DFT results

When zinc- and germanium-codoped wurtzite AlN, with 16.7% and 16.7% of cation sites occupied, respectively (fully relaxed, single Al₃₂Zn₈Ge₈N₄₈ SQS) is calculated with PBEsol, the low-frequency dielectric constant for E ⊥ c, clamped cell is 9.29 and the static dielectric tensor component ε33 at fixed strain is 10.54.
When magnesium- and silicon-codoped wurtzite AlN, with 8.33% and 8.33% of cation sites occupied, respectively (fully relaxed, single Al₄₀Mg₄Si₄N₄₈ SQS) is calculated with r²SCAN, the low-frequency dielectric constant for E ⊥ c, clamped cell is 7.96 and the static dielectric tensor component ε33 at fixed strain is 9.34.
When strontium- and zirconium-codoped wurtzite AlN, with 8.33% and 8.33% of cation sites occupied, respectively (fully relaxed, single Al₄₀Sr₄Zr₄N₄₈ SQS) is calculated with HSE06, the low-frequency dielectric constant for E ⊥ c, clamped cell is 9.27 and the static dielectric tensor component ε33 at fixed strain is 11.73.
We ran r²SCAN on calcium- and hafnium-codoped wurtzite AlN, with 8.33% and 8.33% of cation sites occupied, respectively ((0001)-oriented film at -1% biaxial strain, single Al₄₀Ca₄Hf₄N₄₈ special quasirandom structure) (remark: not checked against measurements) and found that its low-frequency dielectric constant for E ⊥ c, clamped cell is 8.61 and its static dielectric tensor component ε33 at fixed strain is 10.72.
We ran HSE06 on magnesium- and niobium-codoped wurtzite GaN, with 25% and 12.5% of cation sites occupied, respectively (fully relaxed, single Ga₃₀Mg₁₂Nb₆N₄₈ SQS) (remark: not checked against measurements) and found that its low-frequency dielectric constant for E ⊥ c, clamped cell is 10.59 and its static dielectric tensor component ε33 at fixed strain is 12.61.
We ran LDA on lithium- and scandium-codoped wurtzite ZnO, with 4.17% and 4.17% of cation sites occupied, respectively (fully relaxed, single Zn₄₄Li₂Sc₂O₄₈ SQS) (remark: not checked against measurements) and found that its low-frequency dielectric constant for E ⊥ c, clamped cell is 9.06 and its static dielectric tensor component ε33 at fixed strain is 10.04.
We ran PBEsol on wz-AlN with In on 16.7% of all cation sites, added plane by plane to adjacent (0001) layers (fully relaxed Al₄₀In₈N₄₈ supercell) and found that its low-frequency dielectric constant for E ⊥ c, clamped cell is 9.05 and its static dielectric tensor component ε33 at fixed strain is 10.28.
When magnesium- and silicon-codoped wurtzite Al₀.₆₇Sc₀.₃₃N, with 8.33% and 8.33% of cation sites occupied, respectively (fully relaxed, single Al₂₄Sc₁₆Si₄Mg₄N₄₈ SQS) is calculated with LDA, the low-frequency dielectric constant for E ⊥ c, clamped cell is 9.98 and the static dielectric tensor component ε33 at fixed strain is 14.56.
When wurtzite AlN with Be on 4.17% of the cation sites and Zr on 4.17% of the cation sites (stress-free, one quasi-random Al44Be2Zr2N48 cell) is calculated with LDA, the low-frequency dielectric constant for E ⊥ c, clamped cell is 8.62 and the static dielectric tensor component ε33 at fixed strain is 10.48.
We ran r2SCAN+rVV10 on zinc- and zirconium-codoped wurtzite GaN, with 25% and 25% of cation sites occupied, respectively (fully relaxed, single Ga₂₄Zn₁₂Zr₁₂N₄₈ SQS) (remark: not checked against measurements) and found that its low-frequency dielectric constant for E ⊥ c, clamped cell is 11.99 and its static dielectric tensor component ε33 at fixed strain is 19.99.
When magnesium- and hafnium-codoped wurtzite AlN, with 12.5% and 12.5% of cation sites occupied, respectively (fully relaxed, single Al₃₆Mg₆Hf₆N₄₈ SQS) is calculated with r2SCAN+rVV10, the low-frequency dielectric constant for E ⊥ c, clamped cell is 8.60 and the static dielectric tensor component ε33 at fixed strain is 11.97.
We ran r2SCAN+rVV10 on wurtzite AlN with Ca on 4.17% of the cation sites and Ta on 2.08% of the cation sites (stress-free, one quasi-random Al45Ca2TaN48 cell) and found that its low-frequency dielectric constant for E ⊥ c, clamped cell is 8.16 and its static dielectric tensor component ε33 at fixed strain is 9.81.
When calcium- and silicon-codoped wurtzite AlN, with 8.33% and 8.33% of cation sites occupied, respectively ((0001)-oriented film at +1% biaxial strain, single Al₄₀Ca₄Si₄N₄₈ special quasirandom structure) is calculated with LDA (remark: not checked against measurements), the low-frequency dielectric constant for E ⊥ c, clamped cell is 8.90 and the static dielectric tensor component ε33 at fixed strain is 10.60.
We ran r²SCAN on magnesium- and tin-codoped wurtzite GaN, with 8.33% and 8.33% of cation sites occupied, respectively (fully relaxed, single Ga₄₀Mg₄Sn₄N₄₈ SQS) (remark: not checked against measurements) and found that its low-frequency dielectric constant for E ⊥ c, clamped cell is 9.95 and its static dielectric tensor component ε33 at fixed strain is 11.23.
When beryllium- and silicon-codoped wurtzite AlN, with 12.5% and 12.5% of cation sites occupied, respectively (fully relaxed, single Al₃₆Be₆Si₆N₄₈ SQS) is calculated with r2SCAN+rVV10, the low-frequency dielectric constant for E ⊥ c, clamped cell is 8.41 and the static dielectric tensor component ε33 at fixed strain is 9.96.
When wurtzite Al0.83Sc0.17N with Ga on 8.33% of the cation sites (stress-free, one quasi-random Al36Sc8Ga4N48 cell) is calculated with HSE06, the low-frequency dielectric constant for E ⊥ c, clamped cell is 8.64 and the static dielectric tensor component ε33 at fixed strain is 10.87.
When Sc-doped wurtzite GaN with Sc on 12.5% of cation sites (fully relaxed, single Ga₄₂Sc₆N₄₈ SQS) is calculated with r²SCAN (remark: not checked against measurements), the low-frequency dielectric constant for E ⊥ c, clamped cell is 10.05 and the static dielectric tensor component ε33 at fixed strain is 11.47.
When Sb-doped wurtzite GaN with Sb on 8.33% of cation sites (fully relaxed, single Ga₄₄Sb₄N₄₈ SQS) is calculated with r2SCAN+rVV10 (remark: not checked against measurements), the low-frequency dielectric constant for E ⊥ c, clamped cell is 12.31 and the static dielectric tensor component ε33 at fixed strain is 13.76.
We ran r2SCAN+rVV10 on strontium- and germanium-codoped wurtzite AlN, with 12.5% and 12.5% of cation sites occupied, respectively (fully relaxed, single Al₃₆Sr₆Ge₆N₄₈ SQS) and found that its low-frequency dielectric constant for E ⊥ c, clamped cell is 9.41 and its static dielectric tensor component ε33 at fixed strain is 10.47.
We ran HSE06 on zinc- and titanium-codoped wurtzite AlN, with 8.33% and 8.33% of cation sites occupied, respectively (fully relaxed, single Al₄₀Zn₄Ti₄N₄₈ SQS) and found that its low-frequency dielectric constant for E ⊥ c, clamped cell is 8.66 and its static dielectric tensor component ε33 at fixed strain is 11.36.
We ran r2SCAN+rVV10 on beryllium- and tin-codoped wurtzite GaN, with 16.7% and 16.7% of cation sites occupied, respectively (fully relaxed, single Ga₃₂Be₈Sn₈N₄₈ SQS) (remark: not checked against measurements) and found that its low-frequency dielectric constant for E ⊥ c, clamped cell is 10.68 and its static dielectric tensor component ε33 at fixed strain is 11.92.
When zinc- and titanium-codoped wurtzite GaN, with 8.33% and 8.33% of cation sites occupied, respectively (fully relaxed, single Ga₄₀Zn₄Ti₄N₄₈ SQS) is calculated with LDA (remark: not checked against measurements), the low-frequency dielectric constant for E ⊥ c, clamped cell is 10.71 and the static dielectric tensor component ε33 at fixed strain is 12.62.
When Cd-doped wurtzite ZnO with Cd on 41.7% of cation sites (fully relaxed, single Zn₂₈Cd₂₀O₄₈ SQS) is calculated with HSE06 (remark: not checked against measurements), the low-frequency dielectric constant for E ⊥ c, clamped cell is 8.99 and the static dielectric tensor component ε33 at fixed strain is 9.97.
We ran r2SCAN+rVV10 on zinc- and titanium-codoped wurtzite AlN, with 16.7% and 16.7% of cation sites occupied, respectively ((0001)-oriented film at -3% biaxial strain, single Al₃₂Zn₈Ti₈N₄₈ special quasirandom structure) (remark: not checked against measurements) and found that its low-frequency dielectric constant for E ⊥ c, clamped cell is 9.54 and its static dielectric tensor component ε33 at fixed strain is 11.13.
When calcium- and silicon-codoped wurtzite Al₀.₆₇Sc₀.₃₃N, with 2.08% and 2.08% of cation sites occupied, respectively (fully relaxed, single Al₃₀Sc₁₆SiCaN₄₈ SQS) is calculated with r2SCAN+rVV10, the low-frequency dielectric constant for E ⊥ c, clamped cell is 9.55 and the static dielectric tensor component ε33 at fixed strain is 13.03.
When zinc- and zirconium-codoped wurtzite AlN, with 8.33% and 8.33% of cation sites occupied, respectively ((0001)-oriented film at +2% biaxial strain, single Al₄₀Zn₄Zr₄N₄₈ special quasirandom structure) is calculated with LDA (remark: not checked against measurements), the low-frequency dielectric constant for E ⊥ c, clamped cell is 9.52 and the static dielectric tensor component ε33 at fixed strain is 13.02.
When magnesium- and titanium-codoped wurtzite Al₀.₆₇Sc₀.₃₃N, with 4.17% and 4.17% of cation sites occupied, respectively (fully relaxed, single Al₂₈Sc₁₆Ti₂Mg₂N₄₈ SQS) is calculated with r2SCAN+rVV10, the low-frequency dielectric constant for E ⊥ c, clamped cell is 9.74 and the static dielectric tensor component ε33 at fixed strain is 13.83.
When gallium- and gadolinium-codoped wurtzite AlN, with 12.5% and 12.5% of cation sites occupied, respectively (fully relaxed, single Al₃₆Ga₆Gd₆N₄₈ SQS) is calculated with r²SCAN, the low-frequency dielectric constant for E ⊥ c, clamped cell is 9.31 and the static dielectric tensor component ε33 at fixed strain is 10.97.
We ran PBEsol on gallium- and lanthanum-codoped wurtzite AlN, with 12.5% and 12.5% of cation sites occupied, respectively (fully relaxed, single Al₃₆Ga₆La₆N₄₈ SQS) and found that its low-frequency dielectric constant for E ⊥ c, clamped cell is 11.49 and its static dielectric tensor component ε33 at fixed strain is 13.61.
We ran PBEsol on wurtzite AlN with In on 12.5% of the cation sites and Y on 12.5% of the cation sites (stress-free, one quasi-random Al36In6Y6N48 cell) and found that its low-frequency dielectric constant for E ⊥ c, clamped cell is 9.84 and its static dielectric tensor component ε33 at fixed strain is 12.10.
When B-doped wurtzite Ga₀.₇₅Sc₀.₂₅N with B on 16.7% of cation sites (fully relaxed, single Ga₂₈Sc₁₂B₈N₄₈ SQS) is calculated with LDA (remark: not checked against measurements), the low-frequency dielectric constant for E ⊥ c, clamped cell is 11.68 and the static dielectric tensor component ε33 at fixed strain is 15.00.
When Lu-doped wurtzite AlN with Lu on 16.7% of cation sites ((0001)-oriented film at -3% biaxial strain, single Al₄₀Lu₈N₄₈ special quasirandom structure) is calculated with PBEsol (remark: not checked against measurements), the low-frequency dielectric constant for E ⊥ c, clamped cell is 8.86 and the static dielectric tensor component ε33 at fixed strain is 10.42.